According to HSE06 hybrid DFT, Sr2LiAuO4 (P4/mmm) (remark: doubtful: two programs disagree under PBEsol) has a mean distance d_avg of the 2 nearest atoms from the Li site of 2.033 Å.